Computed values

aqueous-phase scission of the silicon–oxygen bond in Si(OH)3-OSi(OH)3 (a molecular model for SiO2) by HF, +1 explicit H2O, [etchant] = 1 M, associative route; ωB97M-V/SMD//B3LYP-D4 (remark: this method missed its lab check); Gibbs energy ΔG at 25 °C of the third intermediate (an adduct) referenced to infinitely separated reactants 33.0 kJ mol⁻¹; free energy of the product complex with respect to the isolated reactants at 25 °C 7.1 kJ mol⁻¹
sinoite (Si2N2O), P-F pair (P(Si)–F(O)), charge -1, spin 1/2, about C1 symmetry, nucleus: N with 2 Si at 1.66 to 1.67 Å and 1 P at 2.13 Å, 2.13 Å from the atom with the most spin; PBEsol on HSE06 geometries (remark: this charge is never the stable one); ¹⁴N isotropic hyperfine coupling constant 56.9 MHz; nitrogen-14 anisotropic hyperfine parameter (A∥ − a)/2 5.08 MHz; quadrupolar coupling constant CQ for nitrogen-14 -1.79 MHz; integrated spin magnetization in the atom's Voronoi volume 0.121 electrons
reaction Mo(CH3C(CH2)(CH3)N)((CH3)3CN)* → Mo((CH3)3CN)* + CH3C(CH2)(CH3)N* on Mo/Si-terminated tetragonal MoSi2(110); harmonic transition-state theory on rev-vdW-DF2 (remark: this method missed its lab check on barriers); 200 °C forward rate constant, log10(k/s⁻¹) -1.9; 300 °C forward rate constant, log10(k/s⁻¹) 0.7; 400 °C forward rate constant, log10(k/s⁻¹) 2.6; log10 of the backward rate constant in site⁻¹ s⁻¹ at 300 °C and unit coverages 6.0
3C-SiC (space group F-43m), C-C pair (C(Si)–C(Si)), 3C polytype, charge +2, Cs symmetry, local vibrational mode: the 5th highest of 6, mostly of atoms other than the defect's C and C, in a phonon gap; DFT-r2SCAN (remark: the structure may be metastable in r2SCAN); 2nd largest fractional contribution to the kinetic energy of the mode among the 3 carbon atoms 1.53 Å from the defect's carbon atom 0.04; proportion of the mode's vibrational kinetic energy localized on one C neighbor 1.53 Å from the C of the defect (3rd highest of 3 such neighbors) 0.03
reaction Ru(EtCp)(dmpd)* → Ru(EtCp)* + dmpd* on Ru(10-15) precovered with 5.9 O per nm², 1.69 nm² cell, dmpd: 2,4-dimethylpentadienyl; harmonic transition-state theory on RPBE//rev-vdW-DF2 (remark: the barrier may be far too high, as the path may not begin at the reactant's lowest pose; the layer rearranges into a higher form than its reference, and a lower one may exist; the search may have missed a lower arrangement of the layer; may be too fast, as any rise to the separated fragments isn't counted); log10(reaction probability per collision from the gas) at 300 °C, site blocking by the layer ignored -9.9
bare diamond(100), with symmetric dimers (2×1), etch step CF4(g) → CF3 (on 1 C) + F (on 1 C) (CF4 breaking its C-F bond), 1.01 nm² cell; r2SCAN+rVV10 (remark: its k-points omit Γ, so the gap may be too wide; r2SCAN+rVV10's magnetism here may be an artefact); E_HOMO − E_vac of the slab before reaction -5.95 eV; energy of the lowest unoccupied state of the initial slab, referenced to vacuum -4.12 eV
amorphous In-Zn oxide (In:Zn = 1:5), O atom (bonded to 4 Zn; 3.12 Å from the defect) at an O vacancy (charge +2; the missing O was bonded to 4 Zn; nearest metals Zn at 2.2 Å, Zn at 2.2 Å, Zn at 2.3 Å, Zn at 2.6 Å and In at 2.9 Å); DFT-r2SCAN (remark: not checked against measurements; a learned potential made the glass; without the cell's charged background, about 0.2 eV higher per unit of positive charge; with the core hole its sign may differ); initial-state O 1s binding energy relative to the average for oxygen in the defect-free film 0.35 eV; initial-state O 1s core-level binding energy shift relative to the same atom in the defect-free structure 0.03 eV
bare Ir(111) surface, Mo atom (in Cl4Mo; bonded to 4 Cl, and to 2 Ir of the surface) of the adsorbed product of the step MoCl5 → MoCl4* + Cl*, coverage = 0.98/nm2; RPBE ΔSCF on r2SCAN+rVV10 geometries (remark: its lab check passed, but had no case like this; its calibration, in a metal, may not carry over; the product may have lower forms; about the mean of a spin-split line; less sure for a transition metal in a compound); EB(Mo 3d5/2) (EF = 0, calibrated to one experimental line) 228.72 eV